WC gives TaMo2N3 [P-3m1, no. 164] (at 9 GPa) a mean density of states in a window of roughly ±0.2 eV centred on E_F of 0.549 states/eV per atom. PBE0@PBE predicts that cristobalite-type BAsO4 (+2% uniaxial strain along [110]) has a calculated energy band gap of 7.06 eV. LDA (VWN) predicts that TaNbN [P3m1, no. 156] has a mean density of states in a window of roughly ±0.2 eV centred on E_F of 0.407 states/eV per atom and a mean magnitude of the group velocity on the Fermi surface of 6.125 10⁵ m/s. PBE predicts that Y3Sc2In3N8 [Pm, no. 6] (-1.5% uniaxial strain along [010]) (remark: doubtful) has a harmonic average of the effective mass of holes over crystal directions of 1.603 m0. PBEsol predicts that BaCaPI [Pmm2, no. 25] has an E_f of -1.16 eV per atom. PET-OMat-S (machine-learned potential) predicts that FePd [P6_3/mmc, no. 194] (+5.4% shear strain between [1-100] and [0001]) has an E_strain of 8.204 meV per atom and a stress in shear of 3.420 GPa. PBEsol predicts that ScNi6AsP3 [P-6m2] (+2.4% uniaxial strain along [0001]) has a calculated energy band gap of 0.00 eV. PBE predicts that PtCu2 [P-3m1] has a frequency of the lowest Γ-point optical mode (negative values denote imaginary frequencies) of 77.04 cm^-1.